Compound  Symmetry  Method  Result
GaPdAg2F6  P-1  r²SCAN  4d-projected electron count per Ag site in the occupied bands 9.9; Ag 4d-band center vs. VBM (occupied states) -1.98 eV; 4d-projected electron count per Pd site in the occupied bands 8.9; Pd 4d-band center vs. VBM (occupied states) -1.12 eV; 4s-projected electron count per Ga site in the occupied bands 0.4; Ga 4s-band center vs. VBM (occupied states) -8.01 eV
MnCr4Ta5  P4/mmm  r²SCAN  5d-projected electron count per Ta site in the occupied bands 4.0; barycentre of the filled part of the Ta 5d band referenced to the Fermi energy -2.28 eV; 3d-projected electron count per Cr site in the occupied bands 5.2; barycentre of the filled part of the Cr 3d band referenced to the Fermi energy -1.57 eV; 3d-projected electron count per Mn site in the occupied bands 6.0; barycentre of the filled part of the Mn 3d band referenced to the Fermi energy -1.70 eV
In2Ag10Sr  Fmmm  r²SCAN  4d-projected electron count per Ag site in the occupied bands 9.9; barycentre of the filled part of the Ag 4d band referenced to the Fermi energy -4.90 eV; 5s-projected electron count per In site in the occupied bands 1.2; barycentre of the filled part of the In 5s band referenced to the Fermi energy -6.23 eV; 5p-projected electron count per In site in the occupied bands 2.7; barycentre of the filled part of the In 5p band referenced to the Fermi energy -3.34 eV
La8Te4SeS3  R-3m  r2SCAN+rVV10  5d-projected electron count per La site in the occupied bands 2.1; 4f-projected electron count per La site in the occupied bands 0.2; barycentre of the filled part of the La 4f band referenced to the Fermi energy -2.31 eV; 5s-projected electron count per Te site in the occupied bands 1.6; barycentre of the filled part of the Te 5s band referenced to the Fermi energy -12.05 eV; 5p-projected electron count per Te site in the occupied bands 4.4
Ag6Al  I4/mmm  r²SCAN  4d-projected electron count per Ag site in the occupied bands 9.9; barycentre of the filled part of the Ag 4d band referenced to the Fermi energy -4.99 eV; 3p-projected electron count per Al site in the occupied bands 2.6; barycentre of the filled part of the Al 3p band referenced to the Fermi energy -4.03 eV
SnAu2Lu2  P42/mnm  r²SCAN  5d-projected electron count per Lu site in the occupied bands 2.2; barycentre of the filled part of the Lu 5d band referenced to the Fermi energy -3.14 eV; 4f-projected electron count per Lu site in the occupied bands 14; barycentre of the filled part of the Lu 4f band referenced to the Fermi energy -5.44 eV; 5d-projected electron count per Au site in the occupied bands 9.5; barycentre of the filled part of the Au 5d band referenced to the Fermi energy -5.49 eV
Ru(CO)3(BF4)2·3H2O  R-3  r2SCAN+rVV10  4d-projected electron count per Ru site in the occupied bands 6.7; Ru 4d-band center vs. VBM (occupied states) -1.71 eV; 1s-projected electron count per H site in the occupied bands 0.3; H 1s-band center vs. VBM (occupied states) -6.86 eV; 2p-projected electron count per B site in the occupied bands 0.8; B 2p-band center vs. VBM (occupied states) -5.18 eV
Na3GaCr2Se6  C2/m  r²SCAN  4s-projected electron count per Ga site in the occupied bands 1.0; Ga 4s-band center vs. VBM (occupied states) -6.72 eV; 4p-projected electron count per Ga site in the occupied bands 1.7; 3d-projected electron count per Cr site in the occupied bands 4.7; Cr 3d-band center vs. VBM (occupied states) -1.92 eV; 4p-projected electron count per Se site in the occupied bands 4.8